rev-vdW-DF2 predicts that GaAsTe (No. 4) has a magnetic moment of 0.00 μB/atom.
r2SCAN+rVV10 predicts that KB(OH)4 (I41/a) has a magnetic moment of 0.00 μB/atom.
HSE06 gives CsLiI₂ (No. 129) a magnetic moment of 0.00 μB/atom.
r2SCAN gives VOs8 (I4/mmm) a magnetic moment of 0.00 μB/atom.